First-principles data

| Formula | Case | Method | Remark | ⁷¹Ga C_Q [MHz] |
|---|---|---|---|---|
| a-InGaZnO4 model prepared by cooling at 270 K/ps | Ga atom (bonded to 5 O; 2.60 Å from the defect) at interstitial H (charge +1; as a hydroxyl; nearest metals Ga at 2.3 Å, Zn at 2.5 Å, Zn at 2.6 Å, Ga at 2.6 Å and Zn at 2.8 Å) | LAK on r²SCAN geometries | such values missed their lab check; a learned potential made the glass; includes a lasting rearrangement of the glass | 13.2 |